Simulation summary

A surface Zn atom (bonded to 3 O, and to Cl of the adsorbate; 1.3 Å below the adsorbate-free surface's top heavy atom) beside reacted Si2Cl6 (split into Cl5Si2 (on O) and Cl (on Zn)) on hydroxylated (0001) surface of wurtzite ZnO with 5.6 bridging OH groups per nm² (coverage 0.92 per nm²) was studied in HSE06 ΔSCF on r2SCAN+rVV10 geometries (remark: its lab check passed, but had no case like this; the slab has an unscreened polarization field; the slab's own field lowers the top's lines by roughly 0.2 eV against the substrate's; other products may be lower), where its core-level Zn 2p3/2 binding-energy shift (relative to the substrate's own line) equals 0.39 eV.